Simulation summary

AlInAs2(100) [zincblende (110)] grown on hexagonal MoTe2(0001), lattice match 2 was studied in r²SCAN+rVV10 with HSE06 band edges, where its band offset VBM(AlInAs2) − VBM(MoTe2) equals -0.203 eV and its band offset CBM(AlInAs2) − CBM(MoTe2) equals -0.0138 eV.
a film of Sc2O3(100) on CsF(100) was studied in r²SCAN+rVV10, where its work of separation (WoS) equals 1.25 J/m2, its shortest nearest-neighbor distance across the interface equals 2.07 Å and its interface dipole barrier equals 2.42 eV.
Within r2SCAN meta-GGA, SrZn2O3 (space group Immm) is found to have a computed Eg^dir of 2.53 eV.
Within r²SCAN+rVV10 with HSE06 band edges, Fm-3m PbS(110) on Fm-3m Rb2Se(110), fit 2 is found to have a band offset VBM(PbS) − VBM(Rb2Se) of 0.905 eV and a band offset CBM(PbS) − CBM(Rb2Se) of -1.28 eV.
a film of Au(111) on ScAl3N4(010) [wurtzite (11-20)] was studied in r²SCAN+rVV10, where its shortest nearest-neighbor distance across the interface equals 2.18 Å and its interface dipole barrier equals 1.47 eV.
Within r²SCAN+rVV10, P63/mmc LiO(10-10) on Fd-3m Ge(110) is found to have a work of separation (WoS) of 0.192 J/m2, a shortest nearest-neighbor distance across the interface of 2.61 Å and an interface dipole barrier of -1.31 eV.
Bi2GeTe4(0001) grown on PbF4(001) was studied in r²SCAN+rVV10 with HSE06 band edges, where its band offset VBM(Bi2GeTe4) − VBM(PbF4) equals 3.53 eV and its band offset CBM(Bi2GeTe4) − CBM(PbF4) equals 0.117 eV.
a film of ZrRh3(111) on BaCu2O2(100) was studied in r²SCAN+rVV10 (remark: this method failed a lab check: work of separation), where its work of separation (WoS) equals 1.94 J/m2.
GaAs(110) grown on SnO(001) was studied in r²SCAN+rVV10 with HSE06 band edges, where its band offset VBM(GaAs) − VBM(SnO) equals -0.0468 eV and its band offset CBM(GaAs) − CBM(SnO) equals 1.02 eV.
Within r²SCAN+rVV10 with HSE06 band edges, a CdBr2/MoSTe heterobilayer is found to have a band offset CBM(CdBr2) − CBM(MoSTe) of -0.295 eV.
Within r²SCAN+rVV10, monolayer MoSSe (S side down) contacted by Pd(111) is found to have a work of adhesion W_adh for rigid separation of 1.42 J/m2, a vertical distance between the monolayer and the surface of 2.23 Å, a contact work function of 5.28 eV and an E_vac(with sheet) − E_vac(without sheet) of -0.856 eV.
Within r²SCAN+rVV10 with HSE06 band edges, hexagonal MoS2(0001) grown on CaB2O4(001) is found to have a band offset VBM(MoS2) − VBM(CaB2O4) of 1.42 eV and a band offset CBM(MoS2) − CBM(CaB2O4) of -4.36 eV.